Computed values

[r²SCAN ΔSCF on r²SCAN+rVV10 geometries] bare MgO(100), C atom (in C4F5; bonded to 2 C and F; C-C 1.33 to 1.40 Å, C-F 1.44 Å) of reacted hexafluorobutadiene (split into C4F5 (on Mg and O) and F (on Mg)), coverage 0.71 per nm² (remark: its lab check passed, but had no case like this; other products may be lower): core-level C 1s binding energy (from the vacuum level of the adsorbate-free surface, calibrated to one measured line) = 291.81 eV
[HSE06] interstitial H near the interface of SiO2 on relaxed Si0.25Ge0.75(001), 1.2 Å into the amorphous SiO2 from interface 2, bonded to 1 Ge at charge +1, bonded to 1 Si at charge -1 (remark: one site in one model; a metastable level; its rebonding leaves an atom further out short of a bond; its depth differs with its charge; this method missed its lab check; includes rebonding): vertical level above valence band of Si0.25Ge0.75 (charge 0 to -1) = 0.70 eV, relaxation energy after the vertical transition (charge 0 to -1) = 0.61 eV, mass-weighted displacement ΔQ between the charge states (0/-1) = 11.3 amu^½ Å
[r2SCAN] amorphous mixed oxide of indium, gallium and zinc in the atomic proportions 1:3:6, Zn atom (neighbours O at 1.98, 2.02 and 2.03 Å; H at 1.69 Å; nearest metal Zn at 2.86 Å; 1.69 Å from the defect) at an O vacancy holding one H (charge -1; as H on metal; the missing O was bonded to 1 Ga and 3 Zn; nearest metals Zn at 1.5 Å, Ga at 1.7 Å, Zn at 2.0 Å, Zn at 2.3 Å and Ga at 3.5 Å) (remark: not checked against measurements; a learned potential made the glass; metals trap two of the electrons, and in HSE06 such forms are almost never as stable as charge +1; without the cell's charged background, about 0.2 eV higher per unit of positive charge; with the core hole its sign may differ): initial-state Zn 1s binding-energy shift (relative to its element's mean in the defect-free film) = 0.67 eV, initial-state Zn 1s binding-energy shift (relative to the same atom without the defect) = 0.28 eV
[RPBE//rev-vdW-DF2] atomic F adsorbed on Si-terminated tetragonal MoSi2(112) precovered with 16.9 F per nm², 1.24 nm² cell (remark: the same calculation in rev-vdW-DF2 missed its lab check on clean surfaces; the surface itself rearranges; the layer has a lower arrangement that the search missed; may include a further rebuilding of the surface): adsorption energy (negative if bound) = -3.88 eV, change in adsorption energy from the clean surface (positive if weaker) = 1.33 eV
[HSE06 on r²SCAN geometries] amorphous mixed oxide of indium, gallium and zinc in the atomic proportions 3:2:1, Ga atom (bonded to 4 O at 1.83 to 1.91 Å), defect-free, quenched sample 4 (remark: such values missed their lab check; a learned potential made the glass): quadrupole coupling C_Q of ⁷¹Ga = 26.2 MHz
[r2SCAN] interstitial Ti in amorphous Al3O3N, charge 0, mean over cells (remark: not checked against measurements; a learned potential made the glass; charge or spin leaves the guest in some cells): barrier to migrate 10 Å from its lowest site = 3.12 eV
[TASK] Si-site vacancy in the interface region of SiO2 on a 4H-SiC(1-100) substrate, 3.7 Å into the 4H-SiC from interface 1, at a site bonded to 4 C (remark: one site in one model; the defect moves or rebonds away from this site; the same calculation in HSE06 missed its lab check): transition level above valence band of 4H-SiC (+2/+1) = 0.95 eV, transition level above valence band of 4H-SiC (+1/0) = 1.80 eV, transition level above valence band of 4H-SiC (0/-1) = 0.84 eV
[r2SCAN] 4H-SiC in P63mc, vacancy of C next to interstitial H, on the hexagonal site of C, net spin 0 μB at charge +3 and 1 μB at charge +2, in a metastable form at charge +3 (remark: one charge is never the lowest (negative U); one vibration describes it poorly; such values missed their lab check): Huang Rhys factor (charge +3, from the geometry of charge +2) = 9.7, effective phonon energy (charge +3, along the +3/+2 configuration coordinate) = 58 meV, Huang Rhys factor (charge +2, from the geometry of charge +3) = 5.7, effective phonon energy (charge +2, along the +3/+2 configuration coordinate) = 132 meV